At the HSE06 ΔSCF on r2SCAN+rVV10 geometries level, an O atom (bonded to C and Si, and to Mg of the surface; one of 4 alike) of intact adsorbed Si(OEt)4 on clean MgO(100) surface (adsorption density 0.71 nm⁻²) (remark: not checked against measurements) shows an O 1s binding energy minus that of O attached to C and Si in gas-phase Si(OC2H5)4 of -1.18 eV.

According to HSE06-D3(BJ) on r2SCAN+rVV10 geometries, one Ne atom on free-standing pristine monolayer InSe (remark: r2SCAN+rVV10 missed its lab check on the few such cases measured; partly strain, at r2SCAN+rVV10's lattice constant) has a transition-state energy ETS for crossing the membrane, relative to the free gas of 2.43 eV, a ΔE‡ for passage through the sheet from the physisorption well of 2.48 eV and a ΔE‡ (in-pore well → highest point of the path through) of 1.45 eV.

According to HSE06, interstitial Mn in rutile SnO2 in P42/mnm (in the lowest form on its migration path) (remark: the supercell may bias an open shell's anisotropy; not checked against measurements) has a lowest principal value of the force dipole tensor at defect charge q = +2, Fermi level at the top of the valence band (positive when it dilates the crystal) of 8.0 eV, a middle of the three eigenvalues of the elastic dipole P, charge state q = +2, Fermi level pinned at the VBM, P > 0 for expansion of 14.2 eV and a P1 in the +2 charge state for EF = Ev (elastic dipole principal values ordered P1 ≥ P2 ≥ P3, positive for dilatation of the crystal) of 19.4 eV.

According to ωB97M-V/C-PCM//B3LYP-D4, the H₃PO₄-aided aqueous reaction of water with the SiO₂ model cluster SiF₃-OSi(OSiH₃)₃ that breaks the Si–O bond (with 3 extra explicit water molecules and 1 M etchant, via an associative route) (remark: this method missed its lab check; no saddle was found, so a constrained structure stands in for it) has a G_rel of the 1st TS (forming Si–O bond, 25 °C, zero at separated reactants) of 39.8 kJ mol⁻¹.

At the BEEF-vdW on rev-vdW-DF2 geometries level, an ordered monolayer of the carboxylic acid C12H22O2 (R-COOH → RCOO* + ½ H2, R = undec-10-enyl) on pristine RuAl(110) (remark: not checked against measurements; r2SCAN+rVV10's magnetism here may be an artefact; a small difference, which magnifies errors) shows a ΔE per added molecule (3.19 → 3.99 molecules/nm², ΔE < 0 favorable) of -2.5 eV and a ΔE per added molecule (3.99 → 5.32 molecules/nm², ΔE < 0 favorable) of -1.2 eV.

At the PBEsol ΔSCF on r2SCAN+rVV10 geometries level, a Ti atom (bonded to 4 I, and to 4 Mo of the surface) of intact adsorbed TiI4 on clean Mo(110) surface (adsorption density 0.89 nm⁻²) (remark: its lab check passed, but had no case like this; partly dissociated, with a bond stretched by over 18%; its calibration, in a metal, may not carry over; at best metastable, as a reacted form is lower; less sure for a transition metal in a compound) shows a binding energy of the Ti 2p3/2 photoemission line (zero at the Fermi level, calibrated using one measured line) of 453.89 eV.

At the RPBE//rev-vdW-DF2 level, the reaction Ni(CO)* → Ni* + CO* on Si-terminated NiSi2(111) precovered with 15.6 Ni per nm² (1.15 nm² cell) (remark: the clean surface's value is doubtful) shows a coverage-induced shift of the transition-state energy from its clean-surface value, both relative to the gas phase of 0.36 eV.

According to RPBE//r2SCAN+rVV10, the etch reaction MgF2(s) + 2 HI(g) → MgI2(g) + 2 HF(g) of MgF₂(s) in P42/mnm (remark: only r2SCAN+rVV10 has a lab check's verdict) has a total reaction energy per atom removed of 2.56 eV.

According to binary-encounter-Bethe (BEB) theory on G0W0 levels//ωB97X-D3(BJ), gaseous Al(EtCp)Me (name: (ethylcyclopentadienyl)(methyl)aluminium) (remark: not checked against measurements) has an incident electron energy at maximum ionization cross section of 67 eV.

At the RPBE on r2SCAN geometries level, vacancy-mediated nickel diffusion in zirconium(IV) carbide in Fm3̄m (on the Zr sublattice, in a pair with one Zr vacancy) (remark: the same calculation in r2SCAN missed its lab check; a lower path may be missing) shows an activation energy of diffusion at a fixed vacancy concentration of 1.84 eV.

At the r2SCAN with half a core hole level, an O atom (of a hydroxyl; neighbours In at 2.20 Å (which has 4 O), In at 2.25 Å (5 O), In at 2.34 Å (6 O); H at 0.972 Å; 0.97 Å from the defect) at interstitial H (charge +1; as a hydroxyl; nearest metals In at 2.5 Å, In at 2.6 Å, In at 2.7 Å, Zn at 2.9 Å and Ga at 3.2 Å) in amorphous InGaZnO₄ with a low mass density of 4.75 g cm⁻³ (1 eV smearing, energy calibration from the experimental ZnO peak position) (remark: not checked against measurements; a learned potential made the glass) shows a peak absorption cross section at the oxygen K edge (1st peak out of 2) of 1.06 Mb and an oxygen K-edge photoabsorption cross section at peak 2 of 2 of 1.17 Mb.

According to r2SCAN+rVV10 on r2SCAN geometries, one additional Ge atom in an H-free amorphous SiOC network with 9% C (averaged over the lowest-energy site in each cell) (remark: not checked against measurements; the glass is a bond-switching model; a charge between them is left out, as it didn't stay on the guest) has a (+2/0) CTL above the VBM of 1.95 eV.

According to LAK on r2SCAN geometries, an O atom (bonded to 2 In and 2 Ga; 3.29 Å from the defect) at an O vacancy holding one H (charge +1; as H on metal; the missing O was bonded to 1 In, 1 Ga and 2 Zn; nearest metals Zn at 1.9 Å, Zn at 1.9 Å, In at 2.2 Å, Ga at 2.5 Å and Ga at 3.6 Å) in amorphous mixed oxide of indium, gallium and zinc in the atomic proportions 1:4:1 (remark: such values missed their lab check; a learned potential made the glass) has a C_Q(¹⁷O) of -2.43 MHz.

At the r2SCAN level, an O atom (bonded to 4 In; 3.73 Å from the defect) at an O vacancy holding two H (charge 0; as two H on metals; the missing O was bonded to 1 In and 2 Ga; nearest metals Ga at 2.1 Å, In at 2.1 Å, Ga at 2.4 Å, Ga at 3.2 Å and In at 3.7 Å) in amorphous mixed oxide of indium, gallium and zinc in the atomic proportions 3:2:1 (remark: such values missed their lab check; a learned potential made the glass; the sign means little, as η is near 1) shows a C_Q(¹⁷O) of 2.73 MHz and an asymmetry parameter of the nuclear quadrupole interaction of 0.95.

At the PBEsol on r2SCAN geometries level, an La atom inserted into amorphous Ta₅₀N₃₂O₁₈ (relaxed from the largest voids, site-averaged) (remark: the same calculation in r2SCAN missed its lab check; a learned potential made the glass; some hops end in hardly any well; the glass settled further at some sites; other atoms move most in some hops; single hops understate the barrier to diffusion) shows a smallest single-jump activation barrier of 2.75 eV and a solution energy at the transition state of the lowest-barrier hop (bulk La reference) of 0.15 eV.

According to B3LYP-D4/C-PCM, the second transition state for cleavage of the Ge–Si bond in the SiGe cluster model Ge(SiH₃)(OH)₂-SiH₃ by OH⁻ in water (1 further explicit water, etchant at 1 mol/L, associative path; at this point: Ge-Si breaks) has a Ge–Si distance to the leaving group of 3.433 Å and an imaginary frequency (absolute value) of 66 cm^-1.

According to HSE06 ΔSCF on r2SCAN geometries, an O atom (of a hydroxyl; neighbours Ga at 2.05 Å (which has 6 O), Ga at 2.12 Å (5 O), Ga at 2.19 Å (5 O); H at 0.979 Å; 0.98 Å from the defect) at interstitial H (charge +1; as a hydroxyl; nearest metals Ga at 2.5 Å, Ga at 2.5 Å, Ga at 2.6 Å, Ga at 2.8 Å and Ga at 2.8 Å) in amorphous Ga2O3 (remark: a learned potential made the glass; without the cell's charged background, about 0.2 eV higher per unit of positive charge) has an O 1s BE shift vs. mean O BE of the defect-free film of 1.16 eV.

According to r2SCAN+rVV10, CF₂ adsorbed on α-cristobalite SiO₂(101) with 4.9 OCH₃ per nm² (molecular adsorption, coverage 0.61 nm⁻²) (remark: distant slab atoms move, so it may depend on the cell's size; at best metastable, as a reacted form is lower in r2SCAN+rVV10) has a min. nonbonded d(C···O), C in adsorbate, O in surface of 2.73 Å and a largest change in d(C–F) from the free to the adsorbed molecule of 0.005 Å.

According to optB88-vdW//rev-vdW-DF2, SiH₄* dissociation into SiH₃* and H* on Si-terminated TaSi₂(101̄2) with 9.2 preadsorbed Cl atoms per nm² (surface cell area 1.53 nm²) (remark: the same calculation in rev-vdW-DF2 missed its lab check on clean surfaces' barriers; the layer has a lower arrangement that the search missed; the surface itself rearranges; the layer rearranges into a higher form than its reference, and a lower one may exist; may include a further rebuilding of the surface; the layer is metastable) has a transition-state energy relative to the gas-phase reactant of 0.97 eV.

At the HSE06 level, an O vacancy near the interface of SiO₂ deposited on the polar faces of Al₀.₂₅Ga₀.₇₅N (1.4 Å into amorphous SiO₂ from interface 1 (metal-polar Al₀.₂₅Ga₀.₇₅N(0001)/SiO₂), site bonded to 1 Ga and 2 Si) (remark: one site in one model; includes a wider rearrangement of the stack; not converged with the cell's size; this method missed its lab check) shows a (+2/0) charge transition level above the VBM of Al₀.₂₅Ga₀.₇₅N of 2.82 eV, a trap depth below the Al₀.₂₅Ga₀.₇₅N conduction band edge, +2/0 transition of 0.90 eV, a +2/0 CTL referenced to the VBM of amorphous SiO₂ of 3.82 eV, a thermodynamic transition level (+2/0), energy below the conduction band minimum of amorphous SiO₂ of 3.65 eV, a (0/-2) charge transition level above the VBM of Al₀.₂₅Ga₀.₇₅N of 3.35 eV and a trap depth below the Al₀.₂₅Ga₀.₇₅N conduction band edge, 0/-2 transition of 0.37 eV.

At the r2SCAN+rVV10 level, a Br atom (bonded to 3 W of the surface; one of 2 alike) of reacted Br2 (split into 2 × Br (on W)) on clean W(110) surface (adsorption density 0.88 nm⁻²) (remark: other products may be lower) shows a d_min(Br_ads–W_surf) of 2.64 Å, a length of the longest bond from bromine to surface tungsten of 2.72 Å and a height relative to the topmost heavy atom of the surface before adsorption of 2.1 Å.

According to r2SCAN, W substituting for Co at the Σ5 (310)[001] symmetric tilt grain boundary in fluorite CoSi2 (substituting for Co 0.2 Å from the boundary plane, one solute atom per 0.89 nm²) (remark: not checked against measurements; a lower, rearranged form isn't counted) has a segregation energy from its most stable form, off the lattice sites beside an empty Co site, in bulk CoSi2 (negative if bound) of -1.86 eV.

At the RPBE level, Pd impurity at the fcc Cu Σ9[11̄0](111)/(1̄1̄5) asymmetric tilt grain boundary (Γ = 1/1.00 atoms/nm²) (remark: only its sign in r2SCAN was checked against measurements) shows a ΔW_sep per solute atom (Rice-Wang), solute at the most stable site of either fracture surface, negative for embrittlement of 0.02 eV.

At the HISS level, Si on C's site next to interstitial F in 4H-SiC in P63mc (on the hexagonal site of C, net spin 0 μB at charge +1 and 1 μB at charge 0, in a metastable form at charge +1) (remark: one charge is never the lowest (negative U); one vibration describes it poorly; such values missed their lab check) shows a Huang-Rhys parameter for charge state +1, from the relaxed geometry of charge state 0 of 60, a 1D effective phonon energy ħΩ, charge +1, +1/0 CCD of 30 meV, a 1D effective phonon energy ħΩ, charge 0, +1/0 CCD of 42 meV and a spectral width of the emission at T = 0 K (h⁺ capture, initial q = 0) of 0.31 eV.